Simulation summary

Ba2ZrPbO6 (#123) was studied in GGA-PBEsol (remark: doubtful), where its hole conductivity effective mass (directional harmonic mean) equals 1.162 mₑ. Fe3CoPt3Ni5 (#25) was studied in GGA-PBE, where its V/N equals 12.5 A^3/atom. MoWS2Se2 (#187) was studied in PBE+D3(BJ), where its average electron effective mass equals 0.64 mₑ. Within GGA-PBEsol, Be3VO4 (#221) is found to have a net magnetization of 0.00 μB/atom. ordered Ge1.5Si1.5N4 (#174) (-1.6% (0001) biaxial strain) was studied in GGA-PBEsol, where its (0001) out-of-plane strain equals 0.735 %. Within RPBE, In2AlN3 (Cmc21) (-3% uniaxial strain along [010]) is found to have a V/N of 14.2 A^3/atom. B2 NdCd (+1% (110) biaxial strain) was studied in LAK, where its DOS near EF (about ±0.2 eV) equals 2.684 states/eV per atom, its avg. Fermi velocity vF equals 1.595 10⁵ m/s, its near-EF spin polarization equals 75.71 %, its largest on-site spin moment equals 3.328 μ_B, its strain energy equals -5.386 meV/atom and its mean in-plane stress σ∥ (positive = tensile) equals 0.694 GPa. PtNiGe2 (Pmc21) (-2.4% biaxial strain in the (001) plane) was studied in PET-OMat-S (machine-learned potential), where its strain energy equals 7.167 meV/atom and its mean in-plane stress σ∥ (positive = tensile) equals -3.257 GPa. Y2TlP3 (#187) was studied in GGA-PBEsol, where its unit-cell parameter a equals 3.939 Å, its lattice parameter c equals 10.07 Å, its density ρ equals 5.828 g/cc and its mean nearest-neighbour distance equals 2.801 Å. Within PBEsol+D3(BJ), Ga4Te2SeS (#156) (ε_biax = +2.4% in the (0001) plane, all other strains zero) is found to have a strain energy of 9.252 meV/atom and a mean in-plane stress σ∥ (positive = tensile) of 2.499 GPa. Within GGA-PBE, Li2TaNbO6 (R-3) (at 9 GPa) is found to have a unit-cell parameter a of 5.102 Å, a lattice parameter c of 13.66 Å, a density ρ of 6.208 g/cc, a mean nearest-neighbour distance of 1.938 Å, a shortest center-to-vertex distance in the Li coordination polyhedron of 1.928 Å and a maximum distance from Li to its first-shell neighbors of 1.928 Å. Within PET-OMat-S (machine-learned potential), NiAl3 (R-3m) is found to have a ΔHf of -0.24 eV/atom. Experimentally, NiAl3 (orthorhombic, Pnma) has a formation enthalpy of -36 kcal/mol, or -0.39 eV/atom (298 K).